Simulation summary

AgZnNiF6 in C2/c, (011) surface, ending in F over 2 F
functional: r2SCAN+U
on-site magnetic moment μ of the outermost Ni atoms: 1.65 μ_B
on-site magnetic moment μ of the outermost Ag atoms: 0.53 μ_B

ytterbium copper tungsten oxide YbCuW2O8 in #13, (011) slab, O (out of CuO) termination above half a layer of O, Cu (out of CuO) and W
functional: r²SCAN
on-site magnetic moment μ of the outermost Yb atoms: 0.72 μ_B

Na6CoS4 in P63mc, (11-20) surface, ending in Na (out of NaS) over S (out of NaS), Na, Na2CoS2, Na, NaS, NaS and Na
functional: r²SCAN
on-site magnetic moment μ of the outermost Co atoms: 2.37 μ_B

cadmium ferrite (Fe2CdO4), (311) slab, half a layer of Fe termination above 2 O
functional: r2SCAN+U
on-site magnetic moment μ of the outermost Fe atoms: 3.52 μ_B

double perovskite IrCoLa2O6, (11-3) slab, O termination above 3 O
functional: r²SCAN
on-site magnetic moment μ of the outermost Co atoms: 2.46 μ_B
on-site magnetic moment μ of the outermost Ir atoms: 0.54 μ_B

rubidium chromium iodide RbCrI3 in #15, (110) slab, RbI termination above Rb
functional: r2SCAN+U+rVV10
on-site magnetic moment μ of the outermost Cr atoms: 3.73 μ_B

cesium nickel bromide CsNiBr3 in #194, (10-10) slab, Cs termination above Br
functional: r2SCAN+U+rVV10
on-site magnetic moment μ of the outermost Ni atoms: 1.63 μ_B

Pu-Pd compound PuPd in #62, (100) slab, Pd termination above Pu
functional: r²SCAN
on-site magnetic moment μ of the outermost Pu atoms: 5.11 μ_B

ruthenium iridium oxide RuIrO4 in #109, (110) slab, 2 O termination above RuIr
functional: r²SCAN
on-site magnetic moment μ of the outermost Ru atoms: 1.02 μ_B

Dy2CoS2O14Te2 in #2, (001) slab, half a layer of Co termination above O
functional: r2SCAN+U
remark: 4f moments left out
on-site magnetic moment μ of the outermost Co atoms: 2.40 μ_B

Fe-Co compound Fe7Co in #166, (11-20) slab, Fe7Co termination above Fe7Co
functional: r²SCAN
on-site magnetic moment μ of the outermost Fe atoms: 2.97 μ_B
on-site magnetic moment μ of the outermost Co atoms: 1.95 μ_B

barium tungsten oxide BaW2O6 in #12, (001) slab, half a layer of Ba termination above 3 O
functional: r2SCAN+U
on-site magnetic moment μ of the outermost W atoms: 0.43 μ_B

plutonium oxide PuO2 in #225, (110) slab, PuO2 termination above PuO2
functional: r²SCAN
on-site magnetic moment μ of the outermost Pu atoms: 3.53 μ_B

chalcopyrite FeCuS2, (101) slab, half a layer of S termination above Fe, S and Cu
functional: r²SCAN
on-site magnetic moment μ of the outermost Fe atoms: 3.12 μ_B

CoV2Se4 in C2/m, (001) surface, ending in Se over half a plane of Co and V
functional: r²SCAN
on-site magnetic moment μ of the outermost Co atoms: 2.20 μ_B
on-site magnetic moment μ of the outermost V atoms: 1.61 μ_B

ytterbium chromium oxide YbCrO3 in #62, (100) slab, 2 O termination above Yb
functional: r²SCAN
on-site magnetic moment μ of the outermost Yb atoms: 0.73 μ_B
on-site magnetic moment μ of the outermost Cr atoms: 2.02 μ_B

alpha-Ir2CeSi2, (001) slab, half a layer of Ce termination above Si
functional: r²SCAN
on-site magnetic moment μ of the outermost Ce atoms: 0.99 μ_B

manganese gallium fluoride MnGa2F6 in #15, (11-1) slab, F (out of GaF4) termination above Ga, GaF3 (out of GaF4) and F
functional: r2SCAN+U
on-site magnetic moment μ of the outermost Mn atoms: 4.10 μ_B

K2Cu3Se4O12 in #2, (001) slab, Se termination above 2 O
functional: r²SCAN
on-site magnetic moment μ of the outermost Cu atoms: 0.64 μ_B

samarium chromium boride SmCrB4 in #55, (010) slab, 2 B termination above Sm
functional: r²SCAN
remark: 4f moments left out
on-site magnetic moment μ of the outermost Cr atoms: 1.52 μ_B

Ni(OH)2 in P-3m1, (0001) surface, ending in H over O
functional: r2SCAN+U+rVV10
on-site magnetic moment μ of the outermost Ni atoms: 1.72 μ_B

Sc-Zr-In compound ScZrIn in #194, (0001) slab, half a layer of Zr termination above ScIn
functional: r²SCAN
on-site magnetic moment μ of the outermost Zr atoms: 0.90 μ_B

LaCrSe3 in Pnma, (101) surface, ending in Se over La
functional: r²SCAN
on-site magnetic moment μ of the outermost Cr atoms: 3.00 μ_B

FeGe2 in C2/m, (20-1) surface, ending in Ge over Ge and Fe
functional: r²SCAN
on-site magnetic moment μ of the outermost Fe atoms: 2.46 μ_B

Co-Pd-Pt compound CoPd2Pt in #99, (100) slab, half a layer of CoPd termination above PdPt
functional: r²SCAN
on-site magnetic moment μ of the outermost Co atoms: 2.25 μ_B
on-site magnetic moment μ of the outermost Pd atoms: 0.25 μ_B
on-site magnetic moment μ of the outermost Pt atoms: 0.36 μ_B

SrRhTeO6 in P312, (0001) surface, ending in half a plane of Sr over 3 O
functional: r²SCAN
on-site magnetic moment μ of the outermost Rh atoms: 0.49 μ_B

CoMn(PO4)2 in P21/m, (010) surface, ending in 2 O over CoMnP2O4
functional: r2SCAN+U
on-site magnetic moment μ of the outermost Co atoms: 2.94 μ_B
on-site magnetic moment μ of the outermost Mn atoms: 3.26 μ_B

RbVO5P in #19, (001) slab, O termination above 2 O
functional: r2SCAN+U
on-site magnetic moment μ of the outermost V atoms: 0.67 μ_B

SrMnSe2O6 in #14, (011) slab, O termination above Mn
functional: r2SCAN+U
on-site magnetic moment μ of the outermost Mn atoms: 4.11 μ_B

Hf-Ta-Fe compound HfTaFe4 in #216, (110) slab, half a layer of Fe termination above HfTaFe2
functional: r²SCAN
on-site magnetic moment μ of the outermost Fe atoms: 2.84 μ_B
on-site magnetic moment μ of the outermost Hf atoms: 0.45 μ_B
on-site magnetic moment μ of the outermost Ta atoms: 0.77 μ_B

UAsP in #129, (100) slab, UAsP termination above UAsP
functional: r²SCAN
on-site magnetic moment μ of the outermost U atoms: 1.93 μ_B

plutonium silicide PuSi in #62, (210) slab, Si termination above Pu
functional: r²SCAN
on-site magnetic moment μ of the outermost Pu atoms: 5.12 μ_B